Simulation summary

GGA-PBEsol predicts that Fe$_5$CuSe$_6$ (space group R-3, rhombohedral) has a density of states within about 0.4 eV of the Fermi level of 0.977 states/eV per atom, a spin polarisation near the Fermi level of -38.58 % and a largest spin moment on one atom of 2.634 μB.
r²SCAN predicts that HfTiW4 (space group F-43m) (+1.5% shear strain between [001] and [110]) has a density of states within about 0.2 eV of the Fermi level of 0.379 states/eV per atom, an energy relative to the unstrained cell of 1.317 meV/atom and a shear stress of 1.617 GPa.
GGA-PBE predicts that HgZnO$_2$ (space group P3m1, trigonal) (at 10 GPa) has a volume of 13.7 Å³/atom.
LDA gives WMoO$_6$ (space group Cmcm, orthorhombic) (-4.5% biaxial strain in (001), no Poisson relaxation) an energy relative to the unstrained cell of 102.5 meV/atom and a mean in-plane stress, positive in tension of -29.76 GPa.
AM05 gives CsRbBr2 (space group P4/mmm) an energy of formation of -1.76 eV/atom.
GGA-PBE predicts that NiCoZnSi (space group F-43m, cubic) (at 6 GPa) has a density of states at the Fermi level of 0.694 states/eV per atom and a mean Fermi velocity of 4.566 10⁵ m/s.
GGA-PBEsol predicts that ScTiGa2 (space group Pmm2) has a density of states within about 0.2 eV of the Fermi level of 1.110 states/eV per atom and a mean Fermi velocity of 2.369 10⁵ m/s.
PBE+D3(BJ) gives ZrSSe (space group P3m1) an elastic constant C33 of 47.39 GPa and an elastic constant C44 of 13.60 GPa.
SCAN predicts that diniobium pentoxide (space group Pbam, orthorhombic) has a theoretical band gap of 3.01 eV. When Nb2O5 (phase not stated) is measured, the band gap is 3.4 eV (approximate).
GGA-PBEsol gives Al$_2$PAs (space group R3m, rhombohedral) (uniaxial [0001] strain of +1.5%) a static permittivity of 11.1.
r²SCAN predicts that Sr$_2$InTaO$_6$ (space group P4/mmm, tetragonal) has a density of 6.821 g/cm³, a mean distance to the nearest neighbour of 2.150 Å, a lattice constant a of 4.079 Å, a lattice constant c of 8.298 Å and a mean distance from the Ta site to its 6 nearest neighbours of 2.004 Å.
AM05 gives RuIr$_3$O$_8$ (space group R-3, rhombohedral) (-2.4% biaxial strain in (0001), no Poisson relaxation) (remark: doubtful) a density of states within about 0.4 eV of the Fermi level of 0.551 states/eV per atom.